r²SCAN+rVV10 predicts that the reaction N-H* + Al(OiPr)3 → N-Al(OiPr)2* + iPrOH (first ligand exchange) on β-Si3N4(0001) with 6.0 NH2 and 6.0 NH per nm² (1.50 nm² cell) has a calculated band gap of the thin slab before the reaction step (surface states included) of 3.70 eV, a calculated thin-slab E_g at the TS including surface states of 3.66 eV and a calculated post-reaction bandgap of the thin slab with surface states included and any volatile product desorbed of 3.53 eV.

r²SCAN+rVV10 gives the etch step (*Ge)GeBr3 → *GeBr + GeBr2(g) (GeBr2 leaving; once the site has reacted with 2 HBr) on H/Ge(100)-(2×1) with H-Ge-Ge-H dimers (in-plane cell area of 1.28 nm²) (remark: its k-points omit Γ, so the gap may be too wide) a calculated initial thin-slab band gap including surface states of 1.34 eV.

HSE06-D3(BJ)//r²SCAN+rVV10 gives the reaction O-Sn(NMe2)3* + H2S → O-Sn(NMe2)2(SH)* + HNMe2 (co-reactant's ligand exchange; following O-H* + Sn(NMe2)4 → O-Sn(NMe2)3* + HNMe2; the grafted Sn is bonded to one O of the surface) on hydroxylated α-cristobalite SiO2(101) (single silanols, 4.9 OH/nm²) (simulation cell of area 1.63 nm²) a calculated band gap of the thin slab before the reaction step (surface states included) of 4.55 eV, a highest occupied orbital energy E_HOMO of the unreacted slab (vacuum level at zero) of -5.78 eV, a slab ε_LUMO referenced to the vacuum level (before reaction) of -1.24 eV, a calculated post-reaction bandgap of the thin slab with surface states included and any volatile product desorbed of 4.66 eV, a position of the slab's highest filled level on the vacuum scale following the reaction and release of any volatile product of -6.47 eV and an E_LUMO − E_vac of the slab after reaction, with any gaseous byproduct removed of -1.81 eV.

HSE06-D3(BJ)//r²SCAN+rVV10 predicts that the etch step (*Si)(*SiH)2Si• + IF5(g) → (*Si)(*SiH)2SiF + IF4(g) (the dangling bond taking F from IF5) on slab of Si(110) whose top-layer atoms are each capped with one H (in-plane cell area of 1.25 nm²) (remark: its k-points omit Γ, so the gap may be too wide) has a calculated initial thin-slab band gap including surface states of 1.57 eV, a slab valence band maximum (VBM) including surface states, relative to vacuum, before reaction of -5.28 eV, a position of the slab's lowest empty level prior to reaction, with the vacuum level set to zero of -3.71 eV, a calculated E_g of the thin slab at the TS, surface states included of 1.13 eV, a calculated E_g (thin slab with surface states, after the step, any gaseous product desorbed) of 2.51 eV and a highest occupied orbital energy ε_HOMO of the slab relative to E_vac (post-step, any volatile product removed) of -5.70 eV.

HSE06-D3(BJ)//r²SCAN+rVV10 predicts that the etch step (*Ge)GeCl3 → *GeCl + GeCl2(g) (GeCl2 leaving; once the site has reacted with 2 HCl) on Si0.5Ge0.5(100)-(2×1):Cl (one Cl per dimer atom) (reactive Ge, pre-reaction bond lengths Cl 2.15, Cl 2.15, Cl 2.16, Ge 2.49 Å, 2.15 Å and 2.49 Å bonds broken, 1.22 nm² supercell) (remark: includes the strain of a crowded layer; its k-points omit Γ, so the gap may be too wide; one random arrangement of the alloy) has a calculated initial thin-slab band gap including surface states of 2.06 eV, a slab valence band maximum (VBM) including surface states, relative to vacuum, before reaction of -6.66 eV, a position of the slab's lowest empty level prior to reaction, with the vacuum level set to zero of -4.60 eV and a calculated E_g of the thin slab at the TS, surface states included of 1.71 eV.